Ti2MnPdSb2 [R3m] was studied in r²SCAN, where its cell volume per atom equals 19 A^3/atom.
LiW12Rh60 [Imm2] (no spin) was studied in r²SCAN, where its cell volume per atom equals 14 A^3/atom.
Zr2Ir3In2 [R-3m] was studied in r²SCAN, where its cell volume per atom equals 19 A^3/atom.
Within r2SCAN+rVV10, Hf2Sb3Te [Pnnm] is found to have a cell volume per atom of 24 A^3/atom.